crystal, space group, system, method, remark, result, experimental value
tetragonal Sn6SiO8, "I-4m2, #119", "Ti-for-Sn substitution, on 1 of 12 sublattice sites", PBE0, "doubtful: the moment doesn't fit the electron count, so bands are partly filled on this k-mesh", calculated width of the largest electronic gap close to E_F 1.638 eV; calculated occupied-unoccupied gap 0.000 eV; total spin magnetic moment of the cell 1 Bohr magnetons; maximum site-projected spin moment 0.766 Bohr magnetons, -
monoclinic Ge8S3Se4Te, "Pm, #6", "neutral S vacancy (site 3 of 3), 32-atom host supercell", HSE06, -, calculated width of the largest electronic gap close to E_F 1.089 eV; calculated occupied-unoccupied gap 1.089 eV, -
orthorhombic Cd3HgTe4, "Amm2, #38", "Ag-for-Hg substitution, on 1 of 4 sublattice sites", HSE06, -, calculated width of the largest electronic gap close to E_F 1.041 eV; calculated occupied-unoccupied gap 0.000 eV, "Cd0.75Hg0.25Te (alloy, F-43m): optical gap 1.15 eV (film, electrodeposited as x = 0.72, annealed at 300 C with Hg loss, optical absorption)"
tetragonal BaSr2GaO4F, "I4/mcm, #140", "Se-for-O substitution, on 1 of 16 sublattice sites", vdW-DF, -, calculated width of the largest electronic gap close to E_F 3.596 eV; calculated occupied-unoccupied gap 3.596 eV, -